DFT (PBEsol) gives a neutral Au vacancy (site 3 of 3) in La2Au4AgGe3 in P-4m2 (30-atom cell) a N(E) within ~0.4 eV of E_F of 0.444 states/eV per atom.
DFT (LDA) predicts that Hg substituting for Ag (site 1 of 2) in Ag3F8 in P21/c (16.7% Hg) has a N(E) within ~0.4 eV of E_F of 0.279 states/eV per atom.
r2SCAN+SOC gives orthorhombic intermetallic AgCuNiSn in No. 40 a N(E) within ~0.4 eV of E_F of 0.413 states/eV per atom.
DFT (PBEsol) predicts that trigonal ordered Sc₂Co₃In₀.₅Ga₀.₅ in No. 164 (remark: doubtful) has a N(E) within ~0.4 eV of E_F of 1.149 states/eV per atom, a spin polarization P close to the Fermi level of -23.57 % and a maximum atom-resolved spin moment of 0.358 μ_B.
r2SCAN+D3(BJ)+SOC predicts that Cd substituting for Au in tetragonal intermetallic YAu₂ in No. 139 (1 of 18 replaced) has a N(E) within ~0.4 eV of E_F of 0.348 states/eV per atom.
vdW-DF3-opt1 gives rhombohedral intermetallic Pt₅Pd₃ in No. 166 a N(E) within ~0.4 eV of E_F of 1.612 states/eV per atom.
DFT (r2SCAN) predicts that triclinic GeSiC in No. 1 (remark: doubtful) has a N(E) within ~0.4 eV of E_F of 0.119 states/eV per atom.
HSEsol gives Pb substituting for Ti (next to 3 C) in trigonal Ti₄Ga₂CN in No. 164 (1 of 16 replaced) a N(E) within ~0.4 eV of E_F of 0.302 states/eV per atom.
HISS gives Cu substituting for Pt in Zr4PtAg in P4/mmm (1 in 4) a N(E) within ~0.4 eV of E_F of 0.487 states/eV per atom.
hybrid DFT (HSE06) gives tetragonal intermetallic HfNbZn₂ in No. 123 a N(E) within ~0.4 eV of E_F of 0.419 states/eV per atom.
hybrid DFT (HSE06) predicts that tetragonal intermetallic BaMgAl₃ in No. 119 has a N(E) within ~0.4 eV of E_F of 0.291 states/eV per atom.
DFT (PBEsol) gives Au substituting for Pt (site 2 of 2) in orthorhombic magnesium scandium platinum silicide MgScPt₄Si₂ in No. 38 (1 of 12 replaced) a N(E) within ~0.4 eV of E_F of 0.286 states/eV per atom.
DFT (r2SCAN) gives the neutral Mo self-interstitial in orthorhombic vanadium rhenium molybdenum sulfide V₂ReMoS₈ in No. 25 (calculated in a cell of 24 atoms) a N(E) within ~0.4 eV of E_F of 0.256 states/eV per atom, a spin polarization P close to the Fermi level of 26.40 %, a net spin magnetic moment per cell of 4.017 μ_B and a maximum atom-resolved spin moment of 2.122 μ_B.
DFT (PBEsol) gives the neutral Sn self-interstitial in monoclinic intermetallic Fe₃Sn₄ in No. 12 (calculated in a cell of 28 atoms) a N(E) within ~0.4 eV of E_F of 0.694 states/eV per atom, a spin polarization P close to the Fermi level of -2.52 %, a net spin magnetic moment per cell of 1.913 μ_B and a maximum atom-resolved spin moment of 2.125 μ_B.
v2-sregTM predicts that a neutral Au-on-Sn antisite (site 1 of 3) in Au4Ga3Sn3 in P3m1 (40-atom cell) has a N(E) within ~0.4 eV of E_F of 0.367 states/eV per atom.
DFT (r2SCAN) gives a neutral Si vacancy (site 2 of 2) in tetragonal NbSi₄C₅ in No. 119 (calculated in a cell of 50 atoms) a N(E) within ~0.4 eV of E_F of 0.222 states/eV per atom.
DFT (PBEsol) predicts that V4CuNi3 in Fmm2 has a N(E) within ~0.4 eV of E_F of 1.096 states/eV per atom and an energy of mixing ΔE_mix (reference states: VNi and VCu, both in space group Pmma) of 8.667 meV/atom.
r2SCAN+SOC gives La2Ir3AgSb4 in P-4m2 a N(E) within ~0.4 eV of E_F of 0.455 states/eV per atom.
DFT (r2SCAN) predicts that Pd substituting for Ag (site 4 of 9) in trigonal intermetallic Au₃Ag₉Sn₄ in No. 156 (dopant: Pd, 2.78%) (remark: doubtful) has a N(E) within ~0.4 eV of E_F of 0.339 states/eV per atom.
r2SCAN+rVV10 gives tetragonal nickel gallium oxide Ni₂GaO₄ in No. 141 a N(E) within ~0.4 eV of E_F of 0.400 states/eV per atom, a spin polarization P close to the Fermi level of 95.93 % and a maximum atom-resolved spin moment of 1.349 μ_B.
DFT (LDA) gives Ca3N in P63/mcm a N(E) within ~0.4 eV of E_F of 0.565 states/eV per atom.
DFT (LDA) gives tetragonal potassium lanthanum iron oxide KLaFe₂O₆ in No. 123 a N(E) within ~0.4 eV of E_F of 0.281 states/eV per atom and a maximum atom-resolved spin moment of 2.995 μ_B.
rVV10 predicts that triclinic ordered PtS₀.₂₅Se₁.₂₅Te₀.₅ in No. 1 has a N(E) within ~0.4 eV of E_F of 0.340 states/eV per atom.
HSE03 predicts that In substituting for Sn in Ti2Sn in Cmcm (1 in 12) has a N(E) within ~0.4 eV of E_F of 0.853 states/eV per atom.
DFT (r2SCAN) predicts that hexagonal intermetallic Mg₃Y₃Cu₂Ga in No. 189 has a N(E) within ~0.4 eV of E_F of 0.673 states/eV per atom.
r2SCAN+D3(BJ) predicts that rhombohedral tantalum(IV) sulfide in No. 166 has a N(E) within ~0.4 eV of E_F of 0.435 states/eV per atom, a Voigt–Reuss–Hill shear modulus of 26.42 GPa, a modulus of elasticity (Hill average) of 66.97 GPa, an elastic stiffness constant C11 of 170.9 GPa, an elastic stiffness constant C12 of 43.38 GPa and an elastic stiffness constant C13 of 10.23 GPa.
DFT (PBEsol) gives Cl substituting for Se in Y2PdSe in R-3m (1 in 7) (remark: doubtful: this method may have relaxed the cell to another structure than the given one) a N(E) within ~0.4 eV of E_F of 0.630 states/eV per atom.
DFT (PBEsol) predicts that Zr substituting for Mg in AlB2-type MgB2 in P6/mmm (12.5% Zr) has a N(E) within ~0.4 eV of E_F of 0.217 states/eV per atom.
AM05 predicts that neutral Ag on the vanadium site in tetragonal intermetallic VAgAl₂ in No. 123 (calculated in a cell of 32 atoms) has a N(E) within ~0.4 eV of E_F of 0.466 states/eV per atom.
DFT (PBEsol) gives Ag substituting for Pd (next to 8 Pd and 4 Ti) in tetragonal intermetallic ScTiPd₆ in No. 123 (1 of 24 replaced) (remark: doubtful) a N(E) within ~0.4 eV of E_F of 0.469 states/eV per atom.
DFT (r2SCAN) gives a neutral Pt vacancy (next to 8 Pt and 4 Sb) in tetragonal chromium platinum antimonide CrPt₆Sb in No. 123 (calculated in a cell of 32 atoms) a N(E) within ~0.4 eV of E_F of 0.851 states/eV per atom, a spin polarization P close to the Fermi level of 44.08 %, a net spin magnetic moment per cell of 15.25 μ_B and a maximum atom-resolved spin moment of 3.425 μ_B.
hybrid DFT (HSE06) predicts that trigonal tantalum niobium vanadium nitride TaNb₂VN₄ in No. 156 has a N(E) within ~0.4 eV of E_F of 0.051 states/eV per atom.